## uncoated rutile-phase TiO$_{2}$(110), ordered monolayer of the amine C18H39N (R-NH2 → RNH2*, R = octadecyl), 5.23 molecules per nm², 2 per cell
BEEF-vdW on rev-vdW-DF2 geometries results
remark: not checked against measurements; sensitive to the slab's thickness; not every molecule is bonded to the surface
SAM formation energy per molecule vs the unfunctionalized surface and gas-phase precursor (negative if exothermic): -1.80 eV

## bare WC(0001), ending in W, ordered monolayer of the carboxylic acid C5H10O2 (R-COOH → RCOO* + ½ H2, R = butyl), 5.47 molecules per nm², 2 per cell
rev-vdW-DF2 results
remark: not checked against measurements; a carboxylate has bent over, and binds through its carbon too
SAM formation energy per molecule vs the unfunctionalized surface and gas-phase precursor (negative if exothermic): -2.40 eV
SAM formation energy per area vs the unfunctionalized surface and gas-phase precursor (favorable when negative): -13.1 eV/nm²

## clean rhodium (111) surface, ordered monolayer of the thiol C11H24S (R-SH → RS* + ½ H2, R = undecyl), 5.36 molecules per nm², 1 per cell
r2SCAN+rVV10 on rev-vdW-DF2 geometries results
remark: not checked against measurements
SAM formation energy per molecule vs the unfunctionalized surface and gas-phase precursor (negative if exothermic): -2.83 eV
WF of the uncoated surface: 5.25 eV

## bare wurtzite ZnO(10$\bar{1}$0), ordered monolayer of the carboxylic acid C12H25NO2 (R-COOH → RCOO* + H*, R = 11-aminoundecyl, H* on a surface anion), 3.98 molecules per nm², 2 per cell
r2SCAN+rVV10 on rev-vdW-DF2 geometries results
remark: not checked against measurements
SAM formation energy per molecule vs the unfunctionalized surface and gas-phase precursor (negative if exothermic): -3.21 eV

## bare NiAl(110), ordered monolayer of the amine C4H11N (R-NH2 → RNH2*, R = butyl), 4.33 molecules per nm², 1 per cell
r2SCAN+rVV10 on rev-vdW-DF2 geometries results
remark: not checked against measurements
SAM formation energy per molecule vs the unfunctionalized surface and gas-phase precursor (negative if exothermic): -1.06 eV
WF of the uncoated surface: 4.90 eV

## H-capped Si(110) (every first-layer Si bearing a single H), ordered monolayer of the alkene C12H7F17 (Si-H* + R-CH=CH2 → Si-CH2CH2R*, R = 1H,1H,2H,2H-perfluorodecyl), 3.19 molecules per nm², 2 per cell
BEEF-vdW on rev-vdW-DF2 geometries results
remark: not checked against measurements
SAM formation energy per molecule vs the unfunctionalized surface and gas-phase precursor (negative if exothermic): -2.01 eV

## clean AlN(10$\bar{1}$0) surface, ordered monolayer of the sulfonic acid C6H6O3S (R-SO3H → RSO3* + H*, R = phenyl, H* on a surface anion), 4.32 molecules per nm², 2 per cell
rev-vdW-DF2 results
remark: not checked against measurements
SAM formation energy per molecule vs the unfunctionalized surface and gas-phase precursor (negative if exothermic): -4.58 eV
SAM formation energy per area vs the unfunctionalized surface and gas-phase precursor (favorable when negative): -19.8 eV/nm²

## bare hexagonal La$_{2}$O$_{3}$(0001), ordered monolayer of the carboxylic acid C9H18O2 (R-COOH → RCOO* + H*, R = octyl, H* on a surface anion), 4.99 molecules per nm², 2 per cell
BEEF-vdW on rev-vdW-DF2 geometries results
remark: not checked against measurements; includes a rearrangement of the surface
SAM formation energy per molecule vs the unfunctionalized surface and gas-phase precursor (negative if exothermic): -1.61 eV

## bare α-Al$_{2}$O$_{3}$(1$\bar{1}$02) slab, ordered monolayer of the sulfonic acid C4H10O3S (R-SO3H → RSO3* + H*, R = butyl, H* on a surface anion), 2.74 molecules per nm², 2 per cell
optB88-vdW on rev-vdW-DF2 geometries results
remark: not checked against measurements
SAM formation energy per molecule vs the unfunctionalized surface and gas-phase precursor (negative if exothermic): -3.89 eV

## clean iridium (111) surface, ordered monolayer of the sulfonic acid C12H26O3S (R-SO3H → RSO3* + ½ H2, R = dodecyl), 3.93 molecules per nm², 1 per cell
optB88-vdW on rev-vdW-DF2 geometries results
remark: not checked against measurements; a thicker slab probably binds a little more strongly
SAM formation energy per molecule vs the unfunctionalized surface and gas-phase precursor (negative if exothermic): -2.40 eV

## clean palladium (111) surface, ordered monolayer of the phosphonic acid C10H6F17O3P (R-PO(OH)2 → RPO3H* + ½ H2, R = 1H,1H,2H,2H-perfluorodecyl), 2.54 molecules per nm², 1 per cell
optB88-vdW on rev-vdW-DF2 geometries results
remark: not checked against measurements; r2SCAN+rVV10's magnetism here may be an artefact; without spin, though the layer may be magnetic
SAM formation energy per molecule vs the unfunctionalized surface and gas-phase precursor (negative if exothermic): -2.08 eV

## clean copper (110) surface, ordered monolayer of the amine C6H7N (R-NH2 → RNH2*, R = phenyl), 4.46 molecules per nm², 2 per cell
BEEF-vdW on rev-vdW-DF2 geometries results
remark: not checked against measurements; a thicker slab binds a little more weakly
SAM formation energy per molecule vs the unfunctionalized surface and gas-phase precursor (negative if exothermic): -0.54 eV